First-principles data

Lu3ScS4F4 [No. 107] by DFT (PBEsol) (remark: doubtful) → average high-frequency dielectric constant 6.844, mean long-wavelength refractive index 2.616